Calculated properties

1. Ac2MnIrO8 [P-1, triclinic], iridium-193 Mössbauer spectra: r2SCAN meta-GGA Ir quadrupole splitting -1.54 mm/s, EFG Vzz (Ir) -9.17 ×10²¹ V/m², asymmetry parameter η of the Ir EFG tensor 0.75
2. Ni2GeP [Pbcm, orthorhombic]: r2SCAN meta-GGA lowest plasmon energy 19.80 eV
3. CsCuS6 [P-1, triclinic], cell and ions relaxed in r2SCAN+rVV10: G₀W₀@HSE06 calculated smallest valence-to-conduction band separation at the same k-point 2.70 eV; vs lab value: band gap 2.2 eV
4. Sr2CaWO6 [P21/c, monoclinic], W antisite on the Ca site (W_{Ca}), defect formation energy minimized over growth conditions: r²SCAN with HSE06 band edges defect formation energy at the valence band maximum (q = +2) -5.68 eV, defect formation energy at the valence band maximum (q = +1) -1.85 eV, defect formation energy at the valence band maximum (q = 0) 2.42 eV
5. Fr4AuI3 [Cmmm, orthorhombic], gold-197 Mössbauer spectra: r²SCAN+rVV10 Au quadrupole splitting -0.06 mm/s, EFG Vzz (Au) -0.55 ×10²¹ V/m², asymmetry parameter η of the Au EFG tensor 0.86
6. Ti3Ru2Au [P4/mmm, tetragonal]: r2SCAN meta-GGA magnitude of CQ(Au) 33.9 MHz, highest-frequency Au NQR line 16.9 MHz
7. WMo2O6 [P42/mnm, tetragonal]: r²SCAN with spin–orbit coupling orbital contribution to the Mo magnetic moment with spins oriented along the c axis -0.065 Bohr magnetons, orbital moment per Mo atom (M ∥ a) -0.065 Bohr magnetons
8. VNi5Rh2 [Pbam]: r²SCAN with spin–orbit coupling anisotropy constant K 0.069 MJ/m³, MCA energy 0.0051 meV per magnetic atom
9. Ti2CoPd9 [P4/mmm, tetragonal]: r2SCAN meta-GGA EFG Vzz (Ti) -0.19 ×10²¹ V/m², asymmetry parameter η of the Ti EFG tensor 0.08, magnitude of CQ(Ti) 1.16 MHz, highest-frequency Ti NQR line 0.248 MHz, EFG Vzz (Co) -7.32 ×10²¹ V/m², asymmetry parameter η of the Co EFG tensor 0.01
10. Fe3Co4Ge2 [P-3m1, trigonal]: r2SCAN meta-GGA lowest plasmon energy 17.65 eV, hyperbolic spectral bandwidth Δ(ħω) 0.00 eV
11. PrCo4B4 [P42/n, tetragonal]: r2SCAN meta-GGA partial DOS of Pr 5d states at EF per eV and Pr atom 0.28, partial DOS of Co 3d states at EF per eV and Co atom 0.30, partial DOS of B 2p states at EF per eV and B atom 0.12
12. Co2Pt [I4/mmm, tetragonal]: r2SCAN meta-GGA EFG Vzz (Pt) 11.2 ×10²¹ V/m², asymmetry parameter η of the Pt EFG tensor 0.00
13. NbGa3(101) on top of SiO2(100) [I-42d]: r²SCAN+rVV10 potential step due to the interface dipole -0.34 eV
14. Ba2MgGe2O7 [P-421m], Al on Ge's site, in the growth that favours it most: r²SCAN with HSE06 band edges defect formation energy at the valence band maximum (q = 0) 2.11 eV, defect formation energy at the valence band maximum (q = -1) 3.63 eV
15. Y2Co(SO4)2(TeO3)2 [P-1, triclinic], at a temperature of 300 K: r²SCAN+U median free path of the heat carriers 17 nm, median lifetime of heat-carrying phonons 6.7 ps
16. PbCo(PO4)2 [C2/m, monoclinic]: r²SCAN+U cell volume per atom 11.9 Å³ per atom